Simulation summary

According to r2SCAN, a (100)-oriented surface of RbMnSe2 [I-4m2] (5.9 Å film) (remark: doubtful) has an average DOS within approximately ±0.2 eV of the Fermi level of 0.282 states/eV per atom.

According to HSE06, a (10-11)-oriented surface of La4Ga2Al [R-3m] (4.4 Å film) has an average DOS within approximately ±0.2 eV of the Fermi level of 0.993 states/eV per atom.

At the LDA level, a (100)-oriented film of SrAg5In (about 7 Å thick, with Hg for the outermost Ag) (remark: doubtful) shows an average DOS within approximately ±0.2 eV of the Fermi level of 0.292 states/eV per atom.

At the HSE12 level, the (0001) surface of hcp Sn [P63/mmc] (21.3 Å film) shows an average DOS within approximately ±0.2 eV of the Fermi level of 0.486 states/eV per atom.

According to BEEF-vdW, a (110)-oriented surface of scandium monotelluride (ScTe) [P4/nmm] (14.1 Å film) has an average DOS within approximately ±0.2 eV of the Fermi level of 0.661 states/eV per atom.

At the BEEF-vdW level, a (10-10)-oriented film of RuZn2Si (about 10 Å thick (on the ordered crystal's own axes), with Fe for the outermost Ru) shows an average DOS within approximately ±0.2 eV of the Fermi level of 0.467 states/eV per atom, a degree of spin polarisation around EF of -23.46 % and a largest local spin magnetic moment μ_spin of 1.669 μ_B.

According to LDA, a (100)-oriented surface of Ni3CuAl2 [Cmmm] (6.9 Å film) has an average DOS within approximately ±0.2 eV of the Fermi level of 0.680 states/eV per atom.

According to HSE12, a (110)-oriented surface of RuPtNi3Al5 [P4mm] (4.2 Å film) (remark: doubtful) has an average DOS within approximately ±0.2 eV of the Fermi level of 0.391 states/eV per atom.

At the r2SCAN level, the (001) surface of AgCu [Cmmm] (4.1 Å film) (remark: doubtful: the k-mesh, or the interpolation on it, may be too coarse) shows an average DOS within approximately ±0.2 eV of the Fermi level of 0.336 states/eV per atom.

At the r2SCAN level, a (100)-oriented surface of AgCuTeO [P4/nmm] (5.6 Å film) (remark: doubtful) shows an average DOS within approximately ±0.2 eV of the Fermi level of 0.665 states/eV per atom.

At the optB88-vdW level, D03 Ta3W shows an average DOS within approximately ±0.2 eV of the Fermi level of 1.054 states/eV per atom and a ⟨vF⟩ of 6.165 10⁵ m/s.

According to OFR2, Cr2As [P4/nmm] (remark: doubtful) has an average DOS within approximately ±0.2 eV of the Fermi level of 0.597 states/eV per atom, a degree of spin polarisation around EF of -44.59 % and a largest local spin magnetic moment μ_spin of 1.727 μ_B. Measurements on it find an ordered moment of 1.2 μB (for Cr, 77 K, Cr II site).

At the HSE06 level, a (10-11)-oriented surface of Rh2ZnSn4 [R-3m] (11.1 Å film) (remark: doubtful) shows an average DOS within approximately ±0.2 eV of the Fermi level of 0.412 states/eV per atom.

At the PBEsol level, the (100) surface of SrZnRhSn2 [P4/nmm] (6.9 Å film) (remark: doubtful) shows an average DOS within approximately ±0.2 eV of the Fermi level of 0.579 states/eV per atom.

At the rev-vdW-DF2 level, a (110)-oriented surface of Rh4PdAl5 [P4/mmm] (4.2 Å film) shows an average DOS within approximately ±0.2 eV of the Fermi level of 0.620 states/eV per atom.

According to PBEsol, a (001)-oriented film of La3Pt3P2 (about 8 Å thick (on the ordered crystal's own axes), with Au for the outermost Pt) has an average DOS within approximately ±0.2 eV of the Fermi level of 0.607 states/eV per atom.

According to r2SCAN+rVV10, BaPdGeSi2 [I4mm] has an average DOS within approximately ±0.2 eV of the Fermi level of 0.344 states/eV per atom.

At the N12 level, Nb3CN2 [P-62m] shows an average DOS within approximately ±0.2 eV of the Fermi level of 0.465 states/eV per atom.

At the PBEsol level, a (110)-oriented surface of CaMg5La4 [P4/mmm] (11.1 Å film) (remark: doubtful) shows an average DOS within approximately ±0.2 eV of the Fermi level of 1.031 states/eV per atom.

At the r2SCAN+D3(BJ) level, a (10-10)-oriented surface of ordered InP0.5Sb0.5 [P-3m1] (3.4 Å film) (remark: doubtful) shows an average DOS within approximately ±0.2 eV of the Fermi level of 0.296 states/eV per atom.

According to r2SCAN, the (100) surface of CaCo2As2 [P4/nmm] (4.0 Å film) has an average DOS within approximately ±0.2 eV of the Fermi level of 0.605 states/eV per atom, a degree of spin polarisation around EF of -39.87 % and a largest local spin magnetic moment μ_spin of 1.608 μ_B.

At the r2SCAN level, the (10-10) surface of Nb2C [P-3m1] (5.4 Å film) shows an average DOS within approximately ±0.2 eV of the Fermi level of 0.950 states/eV per atom.

At the PBEsol level, a (10-10)-oriented surface of Zr3PtCu2Al3 [P-62m] (11.4 Å film) shows an average DOS within approximately ±0.2 eV of the Fermi level of 0.800 states/eV per atom.

According to HSE06, a (100)-oriented surface of TiNi2Al5 [I4/mmm] (7.8 Å film) has an average DOS within approximately ±0.2 eV of the Fermi level of 0.364 states/eV per atom.

At the PBEsol level, Ti2Co6B [Fm-3m] shows an average DOS within approximately ±0.2 eV of the Fermi level of 0.842 states/eV per atom, a degree of spin polarisation around EF of 10.12 %, an isotropic shear modulus μ (Hill approximation) of 114.3 GPa, an E_VRH of 293.0 GPa, a c11 of 364.1 GPa and a c12 of 154.1 GPa.

According to PBEsol, the (001) surface of ScAu4 [I4/m] (6.0 Å film) (remark: doubtful) has an average DOS within approximately ±0.2 eV of the Fermi level of 0.387 states/eV per atom.

According to N12, a (11-20)-oriented surface of ordered Ta0.5Nb0.5C [R3m] (9.3 Å film) has an average DOS within approximately ±0.2 eV of the Fermi level of 0.346 states/eV per atom.

At the HSE06 level, a (101)-oriented surface of Nb5SiAs2 [I4/mcm] (11.4 Å film) shows an average DOS within approximately ±0.2 eV of the Fermi level of 0.408 states/eV per atom.

At the r2SCAN+SOC level, CaY4Pt5 [P4/mmm] shows an average DOS within approximately ±0.2 eV of the Fermi level of 0.469 states/eV per atom.

According to PBEsol, a (11-20)-oriented surface of SrPtZn [P6_3/mmc] (8.7 Å film) (remark: doubtful) has an average DOS within approximately ±0.2 eV of the Fermi level of 0.394 states/eV per atom.

According to r2SCAN, a (100)-oriented surface of Pt4Ni4Ga [I4/mmm] (7.8 Å film) has an average DOS within approximately ±0.2 eV of the Fermi level of 0.830 states/eV per atom, a degree of spin polarisation around EF of -56.94 % and a largest local spin magnetic moment μ_spin of 0.855 μ_B.

At the optB86b-vdW level, a (110)-oriented surface of Cr2FeAl [F-43m] (4.0 Å film) (remark: doubtful) shows an average DOS within approximately ±0.2 eV of the Fermi level of 0.949 states/eV per atom, a degree of spin polarisation around EF of -12.65 % and a largest local spin magnetic moment μ_spin of 2.200 μ_B.